compound, symmetry, case, method, remark, result
Ga₂TiHf₂, "P4/mbm, no. 127", -, PBEsol+DMFT, -, largest lasting moment of a d shell in the paramagnet 0.628 μB; largest instantaneous moment of a d shell 1.700 μB; mass enhancement of the quasiparticles 1.316
Al₂Ag₃Ni₂Cu, "Pmm2, no. 25", -, PBEsol+DMFT, -, largest lasting moment of a d shell in the paramagnet 0.092 μB; largest instantaneous moment of a d shell 0.975 μB; mass enhancement of the quasiparticles 1.339
Rh2Co3Ni, C2/m, -, PBEsol+DMFT, -, largest lasting moment of a d shell in the paramagnet 0.877 μB; largest instantaneous moment of a d shell 1.672 μB; mass enhancement of the quasiparticles 2.064
PtMn₃, "Pm-3m, no. 221", "(111) surface plane, 4.1-Å-thick slab", PBEsol+DMFT, -, largest lasting moment of a d shell in the paramagnet 1.017 μB; largest instantaneous moment of a d shell 2.371 μB; mass enhancement of the quasiparticles 2.097
LaCrSe3, Pnma, -, PBEsol+DMFT, -, largest lasting moment of a d shell in the paramagnet 3.216 μB; largest instantaneous moment of a d shell 3.424 μB
AgMnSe2, P-3m1, -, PBEsol+DMFT, -, largest lasting moment of a d shell in the paramagnet 4.044 μB; largest instantaneous moment of a d shell 4.152 μB
MnCu3Al6, P3m1, -, PBEsol+DMFT, -, largest lasting moment of a d shell in the paramagnet 1.187 μB; largest instantaneous moment of a d shell 2.157 μB
AlPt₃Fe₂, "Cmmm, no. 65", -, PBEsol+DMFT, -, largest lasting moment of a d shell in the paramagnet 2.678 μB; largest instantaneous moment of a d shell 2.868 μB
Ti4CO, I41md, "(110) surface, 9.9 Å film", PBEsol+DMFT, -, largest lasting moment of a d shell in the paramagnet 0.433 μB; largest instantaneous moment of a d shell 1.645 μB; mass enhancement of the quasiparticles 1.298
AlWTi₂, "P4/mmm, no. 123", "Va(Al)⁰, simulation box of 32 atoms", PBEsol+DMFT, -, largest lasting moment of a d shell in the paramagnet 0.094 μB; largest instantaneous moment of a d shell 1.617 μB
InNiO3, R3c, "(11-20) surface, 10.4 Å film", PBEsol+DMFT, -, largest lasting moment of a d shell in the paramagnet 1.019 μB; largest instantaneous moment of a d shell 1.482 μB
Heusler Co₂MnSi, -, -, PBEsol+DMFT, -, largest lasting moment of a d shell in the paramagnet 3.272 μB; largest instantaneous moment of a d shell 3.477 μB
Rh₄FeSi₂, "R-3m, no. 166", -, PBEsol+DMFT, -, largest lasting moment of a d shell in the paramagnet 2.798 μB; largest instantaneous moment of a d shell 2.954 μB
Ga₂Co₄MnV, "R-3m, no. 166", -, PBEsol+DMFT, -, largest lasting moment of a d shell in the paramagnet 3.434 μB; largest instantaneous moment of a d shell 3.613 μB
NiSi2, Fm-3m, -, PBEsol+DMFT, -, largest lasting moment of a d shell in the paramagnet 0.034 μB; largest instantaneous moment of a d shell 0.971 μB; mass enhancement of the quasiparticles 1.062
Ga₂Rh₃Mn, "P-3m1, no. 164", -, PBEsol+DMFT, -, largest lasting moment of a d shell in the paramagnet 3.913 μB; largest instantaneous moment of a d shell 4.025 μB
GaCoFe₄, "P4/mmm, no. 123", "Zn(Ga), 1/4 substitution", PBEsol+DMFT, -, largest lasting moment of a d shell in the paramagnet 2.322 μB; largest instantaneous moment of a d shell 2.632 μB
TaCr₃Cu₂S₈, "P2/m, no. 10", "Cd(Cu), 1/4 substitution", PBEsol+DMFT, not the ground state, largest lasting moment of a d shell in the paramagnet 3.216 μB; largest instantaneous moment of a d shell 3.433 μB
Hf4V3Fe3W2, R-3m, -, PBEsol+DMFT, -, largest lasting moment of a d shell in the paramagnet 0.754 μB; largest instantaneous moment of a d shell 1.961 μB; mass enhancement of the quasiparticles 1.533
NiCo₂Ru, "R3m, no. 160", -, PBEsol+DMFT, -, largest lasting moment of a d shell in the paramagnet 0.849 μB; largest instantaneous moment of a d shell 1.646 μB; mass enhancement of the quasiparticles 2.032
Au₂Ti, "I4/mmm, no. 139", "Mg(Au), 25% Mg doping", PBEsol+DMFT, "doubtful: the cells may differ in a second way, such as a distortion that only some of them made, so their differences needn't come from the stated change", largest lasting moment of a d shell in the paramagnet 0.789 μB; largest instantaneous moment of a d shell 1.846 μB
Ga₂Fe₃, "R-3m, no. 166", "(10-11) surface plane, 8.3-Å-thick slab", PBEsol+DMFT, -, largest lasting moment of a d shell in the paramagnet 2.511 μB; largest instantaneous moment of a d shell 2.710 μB
IrCo, P-6m2, "(11-20) surface, 4.0 Å film", PBEsol+DMFT, -, largest lasting moment of a d shell in the paramagnet 1.464 μB; largest instantaneous moment of a d shell 1.855 μB; mass enhancement of the quasiparticles 3.187
Co₂As₂O₇ (cobalt(II) pyroarsenate), "P1, no. 1", -, PBEsol+DMFT, not the ground state, largest lasting moment of a d shell in the paramagnet 2.871 μB; largest instantaneous moment of a d shell 2.897 μB
Al₃MnY₃Ge₂, "P-62m, no. 189", "Va(Al)⁰, simulation box of 27 atoms", PBEsol+DMFT, not the ground state, largest lasting moment of a d shell in the paramagnet 2.854 μB; largest instantaneous moment of a d shell 3.151 μB
Mo4Fe3, Cmmm, -, PBEsol+DMFT, -, largest lasting moment of a d shell in the paramagnet 0.667 μB; largest instantaneous moment of a d shell 1.921 μB
AgTi₂ZrN, "P4/mmm, no. 123", -, PBEsol+DMFT, -, largest lasting moment of a d shell in the paramagnet 0.281 μB; largest instantaneous moment of a d shell 1.612 μB
RuKS₃, "R-3m, no. 166", -, PBEsol+DMFT, -, largest lasting moment of a d shell in the paramagnet 0.093 μB; largest instantaneous moment of a d shell 1.541 μB; mass enhancement of the quasiparticles 1.099
VZnO₃, "Pnma, no. 62", "(100) surface plane, 5.1-Å-thick slab", PBEsol+DMFT, -, largest lasting moment of a d shell in the paramagnet 0.958 μB; largest instantaneous moment of a d shell 1.566 μB
alpha-MoB2, P6/mmm, "Lu substituting for Mo, 25% Lu", PBEsol+DMFT, -, largest lasting moment of a d shell in the paramagnet 0.192 μB; largest instantaneous moment of a d shell 1.743 μB
MnBaP₂S₈, "P-3, no. 147", "Si(P), 1/6 substitution", PBEsol+DMFT, -, largest lasting moment of a d shell in the paramagnet 3.280 μB; largest instantaneous moment of a d shell 3.505 μB
Al₃MnBa, "Pm-3m, no. 221", -, PBEsol+DMFT, -, largest lasting moment of a d shell in the paramagnet 0.334 μB; largest instantaneous moment of a d shell 1.940 μB; mass enhancement of the quasiparticles 1.244